Computed values

Task: estimate the GGA-PBEsol result for a Ta2Os5GeB2(100) slab [P4/mbm, no. 127].
Answer: surface energy γ 3.17 J m⁻²

Task: estimate the GGA-PBEsol result for a FeB-type YPt(100) slab [Pnma, no. 62].
Answer: surface energy γ 1.48 J m⁻²

Task: estimate the r²SCAN+rVV10 result for a BaAl2Te4(012) slab [P2/m, no. 10].
Answer: surface energy γ 0.43 J m⁻²

Task: estimate the r²SCAN result for the (22-1) surface of La2SnO [C2/c].
Answer: surface energy γ 0.67 J m⁻²